Calculated properties

At the LDA on r2SCAN geometries level, 1/2[1$\bar{1}$0](111) slip in AlSb (aluminum antimonide) [F$\bar{4}$3m] (shuffle set, 3% compressive strain normal to the slip plane, including work against the constant normal stress) (remark: not checked against measurements) shows a γ$_{us}$ (normal relaxation only) of 822 mJ/m².
At the rev-vdW-DF2 level, As substituting for one Mo atom at a depth of 1.1 Å in Si-terminated tetragonal MoSi$_{2}$(112) (structural relaxation displaces arsenic from the site) (remark: this method missed its lab check on pure metals; metastable, as the impurity lies lower away from the site) shows a ΔE$_{sub}$ (As from AsH$_{3}$(g) − 3/2 H$_{2}$(g), Mo to Mo(s)) of 1.47 eV and a segregation energy relative to the equivalent site 5.0 Å below the surface (negative if this site is favored) of -2.40 eV.
At the r2SCAN with HSE06 band edges level, Ir on Sn's site in rutile SnO2 [P42/mnm] (with the pure elements as reservoirs) (remark: not checked against measurements) shows a defect formation energy E^f for a mid-gap Fermi level of 2.75 eV and an equilibrium charge state for a mid-gap Fermi level of 1 e.
According to CCSD(T)//ωB97X-D3(BJ), cleavage of the TaH$_{4}$–H bond in gas-phase TaH$_{5}$ (remark: not checked against measurements) has a BDE(0 K) of 2.68 eV.
At the r2SCAN + T-matrix and Boltzmann transport level, Br incorporated on the C sublattice (Br$_\text{C}$) in 4H-silicon carbide (4H polytype, C(h) site, q = +3, no phonon-carrier scattering, defect concentration 1×10²⁰ cm⁻³, directionally averaged) (remark: this method missed its lab check on dopants that give free carriers) shows a κ$_{L}$ (300 K, defect mass perturbation only) of 191 W/mK.
At the ωB97X-D3(BJ) level, gaseous ZrBr4 (name: zirconium tetrabromide) shows a zero-point energy E$_{ZP}$ of 0.099 eV, a lowest harmonic vibrational wavenumber of 60 1/cm and a max. harmonic vib. freq. of 337 1/cm.
According to a collision-limit estimate on r2SCAN-D4//PBE0-D3(BJ), the gas-phase reaction TaCl → Ta + Cl (remark: not checked against measurements; spin-orbit coupling is treated only roughly; a ground state's spin is unsure) has an upper-bound log10 k(p→∞) at 200 °C, with k in s⁻¹ of -33.8, an upper-bound log10 k(p→∞) at 300 °C, with k in s⁻¹ of -25.3 and an upper-bound log10 k(p→∞) at 400 °C, with k in s⁻¹ of -19.3.
According to HSE06 on r2SCAN geometries (VASP), silicon replacing carbon at the intrinsic stacking fault on the (111) plane in C (carbon) [Fd$\bar{3}$m] (q = 0, with respect to the same defect in the bulk) (remark: not checked against measurements) has a segregation energy in a hexagonally stacked layer 0.3 Å from the fault centre of -0.389 eV and a segregation energy in a hexagonally stacked layer 1.8 Å from the fault centre of -0.182 eV.
At the transition-state theory on rev-vdW-DF2//r2SCAN+rVV10 level, the reaction HfCl4 → HfCl3* + Cl* at a full inhibitor layer of ethanol (bound by EtOH → C2H5O* + ½ H2; 5.4 per nm²) on clean (0001) facet of Co (cell footprint 1.47 nm², gas pressure set to 10 Pa) (remark: not checked against measurements; from a constrained structure, not a true saddle; the inhibitors move aside, over an unknown barrier; the product can fall back, so it assumes a further step that takes 1 s; the top may be a constrained point on the way into the layer; with estimated vibrations) shows a lg(r$_{net}$ / s⁻¹) per site, competing pathways excluded, T = 150 °C of -7.8, a lg(r$_{net}$ / s⁻¹) per site, competing pathways excluded, T = 250 °C of -8.7 and a lg(r$_{net}$ / s⁻¹) per site, competing pathways excluded, T = 350 °C of -9.3.
According to r2SCAN, B incorporated on the Ge sublattice (B$_\text{Ge}$) in rutile germania (remark: this charge state isn't settled) has a closest boron–oxygen distance, charge state +3 of 1.42 Å, a B dopant offset from the lattice site at q = +3 of 0.84 Å, a closest boron–oxygen distance, charge state +2 of 1.46 Å, a B dopant offset from the lattice site at q = +2 of 0.73 Å, a closest boron–oxygen distance, charge state 0 of 1.40 Å and a B dopant offset from the lattice site at q = 0 of 0.99 Å.
According to r2SCAN+rVV10, InMe3 adsorbed on bare Si(100), with buckled dimers (p(2×2)) (coverage 0.85 per nm², reacted: split into InCH3 (on Si) and 2 × CH3 (on Si), 2 In-C bonds opened) (remark: this method missed its lab check; other products may be lower) has an E$_{ads}$ for reactive adsorption from the gas phase (negative if exothermic) of -5.04 eV.
At the r2SCAN level, H_i in a-In-Zn-O (In:Zn = 1:5) (structure 3, 150 atoms per cell) (remark: a learned potential made the glass; not checked against measurements; the RPA puts such levels lower in energy) shows a (+1/-1) transition level below the conduction band minimum (most stable site for each charge state, hydride only for charge -1) of -0.90 eV.
According to PBE0-D3(BJ)/SMD//B3LYP-D4, the aqueous cleavage of the Si-O bond of Si(CH3)3-OSi(OH)3 (a cluster model of a silylated oxide or low-k film) by H2SO4 (3 further explicit waters, etchant at 1 mol/L, its parts already together, direct path with no adduct) (remark: this method missed its lab check) has a relative Gibbs energy of the pre-reactive complex (25 °C, separated reactants as zero) of 12.1 kJ/mol, a transition-state free energy relative to infinitely separated reactants at 25 °C (new Si–O bond forms as old Si–O bond breaks, with 2 H transfers) of 105.6 kJ/mol and a relative Gibbs energy of the post-reaction complex (25 °C, separated reactants as zero) of 20.1 kJ/mol.
At the ωB97X-D3(BJ) level, the VH(O)Cl$_{2}$···AlH$_{2}$Cl product complex formed by gas-phase ligand exchange between VOCl$_{3}$ and AlH$_{3}$ (calculated as a singlet) shows a V-Cl bond length (bond that breaks during the reaction) of 4.03 Å, a Mayer bond order for the vanadium–chlorine bond that undergoes cleavage in the reaction of 0.00, an Al-H bond length (bond that breaks during the reaction) of 2.85 Å, a Mayer bond order for the aluminum–hydrogen bond that undergoes cleavage in the reaction of 0.02, a V–H separation for the bond created by the reaction of 1.57 Å and a Mayer bond order for the vanadium–hydrogen bond established in the course of the reaction of 0.88.
According to ωB97M-V//ωB97X-D3(BJ), gaseous RuCpMe(CO)⁻ (anion of: carbonyl(cyclopentadienyl)(methyl)ruthenium) has a spin multiplicity of the lowest electronic state of 2.
At the rev-vdW-DF2//r2SCAN+rVV10 level, MoCl5 adsorbed on a full inhibitor layer of butanal (bound by butanal → C4H7O* + ½ H2; 5.6 per nm²) on bare TiN(100) slab (simulation cell cross-section 1.78 nm²) (remark: not checked against measurements; the adsorbed precursor is ionized, so this holds only at about one per cell) shows an energy of molecular adsorption, with negative values meaning bound of -1.06 eV.
According to HSE06, interstitial H near the a-HfO$_{2}$/a-SiO$_{2}$ interface (z = 2.5 Å into a-SiO$_{2}$ (z = 0 at interface 2), nearest bonded atoms 1 O at q = +1 and 1 Si at q = -1) (remark: one site in one model) has a net spin magnetic moment in charge state -1 of 0.00 Bohr magnetons, a shortest interatomic distance from the H atom to a bonded neighbour, Si, charge state -1 of 1.455 Å and a q$_{IAO}$(H), charge state -1 of -0.18 e.
At the r2SCAN+rVV10 level, La,Ti-codoped polar orthorhombic (Pca2_1) ZrO$_{2}$ with La on 12.5% and Ti on 6.25% of the cation sites and compensating vacancies on 3.12% of the O sites (zero pressure, one Zr$_{26}$La$_{4}$Ti$_{2}$O$_{62}$ SQS) (remark: the polar phase is strongly distorted; linear only in small fields) shows a mean static relative permittivity at constant strain of 37.5, a static k value along the long a-axis at fixed strain of 25.3, an ε$_{22}$(0), electronic plus ionic, at fixed strain of 35.4 and a static dielectric constant along the polar c axis at fixed strain of 51.8.
At the transition-state theory on r2SCAN+rVV10 level, pentakis(dimethylamido)tantalum adsorbed on clean (110) facet of Mo (simulation cell cross-section 1.12 nm²) (remark: the adsorbed molecule has a nearly broken bond) shows an activation energy for molecular desorption from the Arrhenius equation at 250 °C of 2.68 eV, a log₁₀ of the Arrhenius prefactor for desorption of the intact molecule, in s⁻¹, at 250 °C of 22.3, a log10 of the rate constant for non-dissociative desorption in s⁻¹ at 150 °C of -9.6, a log10 of the rate constant for non-dissociative desorption in s⁻¹ at 250 °C of -3.5, a log10 of the rate constant for non-dissociative desorption in s⁻¹ at 350 °C of 0.6 and a log10 of the rate constant for non-dissociative desorption in s⁻¹ at 450 °C of 3.6.
At the HISS level, O$_{2}$ as a molecular interstitial in a low-density model of amorphous InGaZnO$_{4}$ at 5.53 g/cm³ (adjacent to a void, where the charge 0 state is a triplet O$_{2}$ molecule with no metal bound to either O, Fermi energy at the conduction band edge, relative to gaseous O$_{2}$) (remark: a learned potential made the glass; not checked against measurements, and a related check on crystals missed; without dispersion; one site in one model) shows a ΔE$_{f}$ (charge 0) of 0.33 eV, a ΔE$_{f}$ (charge -1) of -0.22 eV and a ΔE$_{f}$ (charge -2) of -0.40 eV.
At the r2SCAN+rVV10 with HSE06 band edges level, Pt on In's site in zinc-blende InP [F-43m] (remark: spin-orbit coupling matters here, and is left out; less sure for a partly filled d or f shell; a charge may not be stable) shows a transition level ε(-/2-) measured from the VBM of 1.34 eV and a transition level ε(-/2-) measured down from the CBM of 0.08 eV.
According to r2SCAN+rVV10, a C atom (bonded to H, N and C, and to Si of the surface) of intact adsorbed pyridine on clean (010)-oriented NiSi surface (Pnma convention, b shorter than a and c) (adsorption density 0.89 nm⁻²) (remark: the thin slab distorts; the surface is metastable, as it has a lower form) has a C-H bond distance of 1.10 Å, a C-N bond distance of 1.49 Å, a C–C bond length of 1.50 Å, a length of the C-Si bond to the substrate of 2.04 Å and a vertical distance above the highest heavy atom of the adsorbate-free surface of 1.7 Å.
According to PBEsol ΔSCF on r2SCAN+rVV10 geometries, an O atom (in C6H15O3Si; bonded to C and Si; accepting an H bond from O; one of 3 alike) of the adsorbed product of the step O-H* + Si(OEt)4 → O-Si(OEt)3* + EtOH on α-cristobalite SiO$_{2}$(101) surface with 4.9 single silanol groups per nm² (adsorption density 0.61 nm⁻²) (remark: not checked against measurements; the product may have lower forms) has an O 1s core-level shift relative to O bonded to C and Si in gas-phase TEOS of 0.55 eV.
At the LAK on r2SCAN geometries level, ZnO:S (P63mc, [S] = 2.6×10²¹ cm⁻³, 6.25% of O sites) (without spin-orbit coupling, periodic arrangement of neutral dopant atoms, undoped bulk r2SCAN cell dimensions) (remark: not checked against measurements) shows a doping-induced shift of the lowest VBM-derived level of -0.155 eV, a weight of the lowest split VBM level in the spectral function of 33 %, a shift caused by doping in the second lowest of the levels split from the top of the valence band of 0.299 eV and a Bloch spectral weight of the second level of the split VBM in order of increasing energy of 56 %.
According to HSE06 (partly with r2SCAN force constants) + T-matrix and Boltzmann transport, Cu incorporated on the Al sublattice (Cu$_\text{Al}$) in cubic aluminum phosphide (q = -2, defect density 1×10²⁰ cm⁻³, without phonon-carrier scattering) (remark: the same calculation in r2SCAN missed its lab check on dopants that give free carriers; the defect's scattering is probably a little low) has a mean phonon scattering rate at 1 THz due solely to defect-induced IFC changes of 0.037 ns⁻¹, a mean phonon scattering rate at 1.5 THz due solely to defect-induced IFC changes of 0.20 ns⁻¹, a mean phonon scattering rate at 2 THz due solely to defect-induced IFC changes of 0.71 ns⁻¹, a mean phonon scattering rate at 3 THz due solely to defect-induced IFC changes of 9.3 ns⁻¹, a mean phonon scattering rate at 4 THz due solely to defect-induced IFC changes of 70 ns⁻¹ and a mean phonon scattering rate at 6 THz due solely to defect-induced IFC changes of 73 ns⁻¹.
According to r2SCAN+rVV10 on rev-vdW-DF2 geometries, an ordered monolayer of the phosphonic acid C12H27O3P (R-PO(OH)2 → RPO3H* + H*, R = dodecyl, H* on a surface anion) on bare rutile TiO2(110) (Γ = 5.23 molecules nm⁻², 2/cell) (remark: this kind of calculation missed its lab check; sensitive to the slab's thickness; such changes were mostly too negative; not every molecule is bonded to the surface; protons moved, so the layer isn't quite the equation's product) has a coating-induced work function change Δφ from the vacuum level shift under flat-band conditions of -1.59 eV.
At the r2SCAN with HSE06 band edges level, interstitial Na in ferroelectric LiTaO3 [R3c] (with the pure elements as reservoirs) (remark: a lower state may be missing; the guest may have taken a host atom's site; not checked against measurements) shows a defect formation energy E^f for a mid-gap Fermi level of -1.43 eV and an equilibrium charge state for a mid-gap Fermi level of 1 e.
According to ωB97M-V//ωB97X-D3(BJ), the gas-phase dissociation ZnEtBr⁻ → ZnEt + Br⁻ (remark: not checked against measurements) has a dissociation energy at 0 K of 1.09 eV.
At the r2SCAN+rVV10//rev-vdW-DF2 level, adsorbed CH$_{2}$CNHC on Ru(0001) (remark: the same calculation in rev-vdW-DF2 missed its lab check) shows a formation energy (gas-phase references: CH$_{4}$, NH$_{3}$, H$_{2}$) of 3.40 eV.
At the LAK on r2SCAN geometries level, an O atom (bonded to 2 In and 2 Zn; 2.74 Å from the defect) at an O vacancy (charge +2; the missing O was bonded to 2 Ga and 1 Zn; nearest metals Ga at 1.7 Å, Zn at 1.9 Å, Ga at 1.9 Å, Zn at 3.3 Å and In at 3.3 Å) in amorphous In-Ga-Zn-O (In:Ga:Zn = 1:1:2) (remark: such values missed their lab check; a learned potential made the glass; the structure isn't a minimum in HSE06; includes a lasting rearrangement of the glass) shows a C_Q(¹⁷O) of -1.56 MHz.
At the B2GP-PLYP-D3(BJ)//ωB97X-D3(BJ) level, the gas-phase dissociation SnH2Me → SnHMe + H (remark: not checked against measurements) shows a BDE(0 K) of 1.90 eV.
At the ωB97M-V//ωB97X-D3(BJ) level, gaseous Mg(allyl)2 (name: bis(allyl)magnesium) (remark: not checked against measurements) shows a vertical IE of 7.72 eV, an adiabatic ionization energy (AIE) of 7.22 eV, an AEA (anion rearranges) of 0.21 eV and a vertical detachment energy of the rearranged anion of 1.00 eV.